DFT results

At the AM05 level, trigonal NiCo<sub>2</sub>Mo<sub>3</sub>Si<sub>3</sub> (#156) (uniaxial strain ε = -2% along [1-100]) shows a calculated energy band gap of 0.00 eV.
According to SCAN, rhombohedral GaBSb<sub>2</sub> (#160) has a calculated energy band gap of 0.00 eV.
At the hybrid DFT (HSE06) level, AuGaS2 (P42/m) (on the lattice of AuAlS2) shows a calculated energy band gap of 4.05 eV.
According to r²SCAN+D4, CdHg4Se5 (I-4) (-4.5% biaxial strain in the (001) plane) has a calculated energy band gap of 0.00 eV.